DFT results

amorphous Ga-Zn oxide (Ga:Zn = 1:2), O atom (neighbours Ga at 1.91 Å (which has 4 O), Zn at 1.97 Å (4 O), Zn at 2.09 Å (4 O), Zn at 2.21 Å (4 O)), defect-free, quenched sample 5 / r²SCAN ΔSCF (remark: not checked against measurements; a learned potential made the glass) / core-level O 1s binding-energy shift (relative to its element's mean in the defect-free film): -0.10 eV
Se-substituted polar orthorhombic Hf0.5Zr0.5O2 (Pca2_1) with Se on 6.25% of the anion sites, zero external stress, one Hf16Zr16O60Se4 SQS supercell, one domain, index 1 for the long axis and 3 for the polar axis, pointing along P relative to fluorite / r²SCAN+rVV10 / clamped-ion piezoelectric constant e33: 0.46 C/m² / internal-strain part of the piezoelectric constant e33: -1.66 C/m² / clamped-ion elastic constant C33: 386 GPa